DFT results

r²SCAN predicts that ScBiO3 [Cc] (+1.5% biaxial strain in the (100) plane) has a total (electronic + ionic) dielectric constant of 34.3.

r²SCAN gives ScSF [P4/nmm] (on the lattice of YSF) a total (electronic + ionic) dielectric constant of 131.6.